Computed values

HSE06 on r2SCAN geometries run on a-InGaZnO₄, O atom (neighbours Ga at 1.84 Å (which has 3 O), Zn at 1.95 Å (5 O), Zn at 1.98 Å (5 O); 2.53 Å from the defect) at an O vacancy (charge 0; the missing O was bonded to 1 In, 1 Ga and 2 Zn; nearest metals Ga at 1.5 Å, Zn at 1.7 Å, In at 2.3 Å, Zn at 2.6 Å and Zn at 3.3 Å) (remark: such values missed their lab check; a learned potential made the glass) finished: quadrupole coupling C_Q of ¹⁷O = -3.81 MHz, field-gradient asymmetry η = 0.86